Calculated properties

RbNaTa₄O₁₂ (F4̄3m, cubic) | r2SCAN (remark: doubtful: it includes the strain energy of another functional's geometry) | excess enthalpy over a mechanical mixture of Fd3̄m RbTa₂O₆ and Fd3̄m NaTa₂O₆: 0.108 meV per atom